First-principles data

PbO2 in P2/m by r2SCAN => formation enthalpy -0.9 eV/atom [measured: PbO2 (plattnerite, P42/mnm): formation enthalpy = -277.4 kJ/mol (298.15 K)]
NiIrGe2 in C2/m by r2SCAN => formation enthalpy -0.3 eV/atom
In3Se4 in R-3m by r2SCAN+rVV10 => formation enthalpy -0.7 eV/atom
Li2Ca2Sn2Te5 in P-3m1 by r2SCAN => formation enthalpy -1.1 eV/atom
CdZnPBr in Pna21 by r2SCAN => formation enthalpy -0.5 eV/atom
TiSnWO7 in P21/c by r2SCAN+rVV10 => formation enthalpy -2.5 eV/atom
Ti3AlSnB3 in P-6m2 by r2SCAN => formation enthalpy -0.7 eV/atom
IrPt2Al2 in I4/mmm by r2SCAN => formation enthalpy -0.9 eV/atom
Ni7PdSi8 in P-1 by r2SCAN => formation enthalpy -0.5 eV/atom
CsIr(SO4)2 in C2/m by HSE06 => formation enthalpy -1.4 eV/atom
MgB2C2 in Pnma by r2SCAN => formation enthalpy 0.1 eV/atom
Si in P-3m1 by r2SCAN => formation enthalpy 0.1 eV/atom
Li2Mg5Ti3O5N3F2 in P4/mmm by r2SCAN+rVV10 => formation enthalpy -2.7 eV/atom
La3Lu3MoSb2 in P-62m by r2SCAN => formation enthalpy -0.7 eV/atom
Sc4Al2N3 in P-3m1 by r2SCAN => formation enthalpy -1.5 eV/atom
CsSc4SnO2Te2 in P-3m1 by r2SCAN => formation enthalpy -1.6 eV/atom
CrZr30TiO15N33 in P1 by r2SCAN => formation enthalpy -2.3 eV/atom
Co2Fe3(BO3)5 in C2/c by r2SCAN+U => formation enthalpy -2.1 eV/atom
YNiGe in P63/mmc by r2SCAN => formation enthalpy -0.8 eV/atom
Ag2ZrSiO5 in Pnma, spin-paired calculation by r2SCAN => formation enthalpy -2.3 eV/atom
ZrTiFeNiSb2 in R3m by r2SCAN+rVV10 => formation enthalpy -0.6 eV/atom
KLa4Zn2GeAsO5 in P21/m by r2SCAN => formation enthalpy -2.4 eV/atom
ZrCoH2 in Cmcm by r2SCAN => formation enthalpy -0.4 eV/atom
Y4AlSe2 in Cmcm by r2SCAN+rVV10 => formation enthalpy -1.3 eV/atom
Tm2InTe in Cmcm by r2SCAN+rVV10 => formation enthalpy -1.0 eV/atom
LaNiO3 in Pbcm by r2SCAN => formation enthalpy -2.3 eV/atom
Cu3S2 in P-421m by r2SCAN => formation enthalpy -0.3 eV/atom
BaYPd3 in Immm by r2SCAN => formation enthalpy -0.7 eV/atom
Ba3GaSb3 in Cmce by r2SCAN+rVV10 => formation enthalpy -1.1 eV/atom
YMg5Si in P4/nmm by r2SCAN => formation enthalpy -0.2 eV/atom
FeIrTa2O8 in Cmm2 by r2SCAN+U => formation enthalpy -2.4 eV/atom
Cs16Ag7Bi8GaBr48 in R-3 by HSEsol => formation enthalpy -1.2 eV/atom